Simulation summary

| Formula | Functional | Result |
|---|---|---|
| cubic AgBr(110)/orthorhombic Zn2SnO4(001) [spinel (100)] | r2SCAN+rVV10 | minimum interfacial distance 2.11 angstrom |
| α-Al(110)/orthorhombic Bi2O2S(021) | r2SCAN+rVV10 | minimum interfacial distance 1.70 angstrom; potential step due to the interface dipole 0.612 eV |
| I-42d CuAlTe2(103) on Fd-3m Si(100), fit 2 | r2SCAN+rVV10 | minimum interfacial distance 2.40 angstrom; potential step due to the interface dipole 0.405 eV |
| cubic Laves phase NdPt2(111)/hexagonal AlN(11-20) | r2SCAN+rVV10 | minimum interfacial distance 2.17 angstrom; potential step due to the interface dipole 0.225 eV |